First-principles data

cubic perovskite strontium ferrate(IV) (Pm-3m, No. 221), Ta_Sr defect, 1 in every 7 substituted
functional: PBEsol
remark: doubtful: the cell isn't fully relaxed
average DOS within approximately ±0.4 eV of the Fermi level: 0.368 states/eV per atom
spin polarization near the Fermi level: -47.44 %
net μ_spin per cell: 21.96 Bohr magnetons
largest local magnetic moment (spin contribution): 2.700 Bohr magnetons

stishovite (SiO2) (P42/mnm), (100) surface, 4.2 Å film
functional: LDA
remark: doubtful: it includes the strain energy of another functional's geometry
surface energy per unit area: 1.62 J/m2
experiment: SiO2 (phase not stated): mean surface energy = 0.307 J/m² (silica)

Ag2CuAl2 (R-3m), neutral Al vacancy, 35-atom cell
functional: HSE06
average DOS within approximately ±0.4 eV of the Fermi level: 0.265 states/eV per atom

TaC (tantalum carbide) (P63/mmc, No. 194), Mo_Ta defect, 1 in every 18 substituted
functional: PBEsol
average DOS within approximately ±0.4 eV of the Fermi level: 0.440 states/eV per atom

In2Ga6Se7S, Te_Se defect (site 1 of 7) in a sheet, 1 in every 14 substituted
functional: PBEsol
computed widest band gap in the vicinity of the Fermi level: 1.790 eV
computed E_gap (HOMO-LUMO): 1.790 eV

Au3Sb2(010) (Pbam, No. 55), 16.8 Å thick layer
functional: LDA
remark: doubtful
average DOS within approximately ±0.2 eV of the Fermi level: 0.409 states/eV per atom

In4Ga3As6Sb (Cm, No. 8), Se_As defect (site 2 of 6), 1 in every 18 substituted
functional: PBEsol
remark: doubtful
energy of substitution: -0.11 eV

NbNiB2(001) (Pnma, No. 62), 4.1 Å thick layer
functional: SevenNet-l3i5 (machine-learned potential)
surface energy per unit area: 2.49 J/m2

epsilon-indium monoselenide, Sr_In defect (site 2 of 2), 1 in every 16 substituted
functional: rVV10
energy of substitution: -0.63 eV

VFe5S8 (Pm)
functional: PET-OMat-S (machine-learned potential)
bulk modulus K: 53 GPa

CaAu2GaGe (P4/nmm, No. 129), neutral Au_Ca defect, vs. pure elements, 30 atoms/cell
functional: r²SCAN+SOC
remark: doubtful: it includes the strain energy of another functional's geometry
defect formation energy: 3.74 eV

BeCdSe2 (Pmn21, No. 31), Mg_Be defect, 1 in every 8 substituted
functional: r2SCAN
lattice parameter a: 3.971 Å
b: 8.140 Å
lattice constant c: 5.668 Å
average distance from the dopant site to its 4 nearest neighbors: 2.545 Å
relative change in volume per atom: 2.804 %

Zr3In2Al (P4/mmm, No. 123)
functional: TM
average DOS within approximately ±0.4 eV of the Fermi level: 0.703 states/eV per atom

Sr2MgPd4Si3 (P-4m2, No. 115), neutral Mg_Si defect (5-fold site), supercell of 40 atoms
functional: r2SCAN
average DOS within approximately ±0.4 eV of the Fermi level: 0.466 states/eV per atom

Nb2Pt3S6Se4 (P3m1, No. 156)
functional: optB88-vdW
average DOS within approximately ±0.4 eV of the Fermi level: 0.329 states/eV per atom

BaMgAl2 (C2/m, No. 12)
functional: PBEsol
average DOS within approximately ±0.4 eV of the Fermi level: 0.714 states/eV per atom
Hill-averaged shear modulus G_H: 18.97 GPa
Hill-averaged Young's modulus: 48.32 GPa
isotropic Poisson ratio (VRH): 0.274
polycrystalline longitudinal sound velocity: 4.420 km s⁻¹
shear sound speed (polycrystalline): 2.467 km s⁻¹

CaPb (P4/mmm), (110) surface, 15.1 Å film
functional: SOGGA
vacuum work function: 2.99 eV

YNiCuSi2 (I-4m2, No. 119), neutral Cu_i defect, vs. pure elements, 25 atoms/cell
functional: LDA
remark: doubtful: it includes the strain energy of another functional's geometry
defect formation energy: 2.33 eV

Sr6N2OF3(010) (C2/m, No. 12), 5.6 Å thick layer
functional: MS1
remark: doubtful: the average over energy may be far from the value at the Fermi level itself, and can even change the other way
average DOS within approximately ±0.2 eV of the Fermi level: 0.276 states/eV per atom

Fe4CoNiSn6 (Immm, No. 71)
functional: r2SCAN
remark: doubtful
Hill-averaged shear modulus G_H: 42.51 GPa
Hill-averaged Young's modulus: 110.2 GPa
ω_max(Γ) of the simulation cell: 257.9 cm⁻¹
ΔE_mix vs. Cmmm Fe2CoSn3 and Cmmm Fe2NiSn3: -2.057 meV atom⁻¹
isotropic Poisson ratio (VRH): 0.296
polycrystalline longitudinal sound velocity: 4.277 km s⁻¹

ordered Zr0.75Hf0.25O2 (Pmm2, No. 25), neutral V_O defect (site 1 of 6), supercell of 24 atoms
functional: PBE0@PBE
computed widest band gap in the vicinity of the Fermi level: 3.477 eV
computed E_gap (HOMO-LUMO): 2.681 eV

ordered Hf0.5Zr0.5O2(010) (Pc, No. 7), 5.0 Å thick layer
functional: PBEsol
ionization energy: 7.25 eV

Zr4NbCN4 (Cm, No. 8)
functional: r2SCAN
lattice parameter a: 5.615 Å
b: 3.242 Å
lattice constant c: 13.29 Å

HfSn2PtSe8 (P3m1, No. 156), Ga_Sn defect (site 1 of 2), 1 in every 6 substituted
functional: HSE06+D3(BJ)
remark: doubtful
computed widest band gap in the vicinity of the Fermi level: 0.643 eV